Crystal  Case  Theory  Remark  Result
fluorinated monoclinic HfO2(001) surface with 7.6 bridging F atoms per nm²  surface O atom (bonded to 2 Hf, and to Al of the adsorbate; 0.2 Å below the adsorbate-free surface's top heavy atom) beside intact adsorbed AlCl3, adsorbed at a surface density of 0.95 × 10¹⁴ per cm²  PBEsol ΔSCF on r2SCAN+rVV10 geometries  its lab check passed, but had no case like this; one of several forms of this termination; the surface is metastable, as it has a lower form  O 1s core ionization energy (relative to the vacuum level of the surface with no adsorbate, calibrated using one experimental peak) 536.86 eV; O 1s core-level shift with respect to the substrate line 0.35 eV
clean hexagonal La2O3(0001)  surface O atom (bonded to 3 La, and to Si of the adsorbate; 0.4 Å above the adsorbate-free surface's top heavy atom) beside reacted SiMe3Cl (split into C3H9Si (on O) and Cl (on La)), adsorbed at a surface density of 0.83 × 10¹⁴ per cm²  HSE06 ΔSCF on r2SCAN+rVV10 geometries  its lab check passed, but had no case like this; other products may be lower; a little less sure, as it converged slowly  O 1s core ionization energy (relative to the vacuum level of the surface with no adsorbate, calibrated using one experimental peak) 535.25 eV
α-cristobalite SiO2(101) with 2.4 OSiMe3 and 2.4 OH per nm²  O atom (in C5H5F3O2; bonded to C, and to Si of the surface; accepting an H bond from O) of reacted trifluoroacetylacetone (enol) (turned into C6H8F3O2 (with CH3 from the slab, on Si)), coverage 0.61 per nm²  HSE06 ΔSCF on r2SCAN+rVV10 geometries  its lab check passed, but had no case like this; one of several forms of this termination; other products may be lower  O 1s core ionization energy (relative to the vacuum level of the surface with no adsorbate, calibrated using one experimental peak) 537.01 eV; O 1s core-level shift with respect to the substrate line -0.22 eV
hydroxylated wurtzite ZnO(0001), with 5.6 bridging OH per nm²  surface O atom (bonded to 2 Zn, and to Ga of the adsorbate; 0.2 Å above the adsorbate-free surface's top heavy atom) beside the adsorbed product of the step O-H* + GaCl3 → O-GaCl2* + HCl, coverage 0.92 per nm²  r2SCAN ΔSCF on r2SCAN+rVV10 geometries  its lab check passed, but had no case like this; the slab has an unscreened polarization field; the slab's own field lowers the top's lines by roughly 0.2 eV against the substrate's; the product may have lower forms  O 1s core ionization energy (relative to the vacuum level of the surface with no adsorbate, calibrated using one experimental peak) 532.81 eV; O 1s core-level shift with respect to the substrate line -0.46 eV; ΔBE_initial(O 1s) vs. substrate peak -0.66 eV